BEEF-vdW gives LaRuNAs in P4/nmm, No. 129 a cell volume per atom of 17.7 Å³/atom.